Computed values

SnGe [P63/mmc] / GFN1-xTB (tight binding) (remark: doubtful: it relaxed to a cell whose proportions differ from the given one's by over 8%) / total energy with respect to the F222 structure: -67.41 meV/atom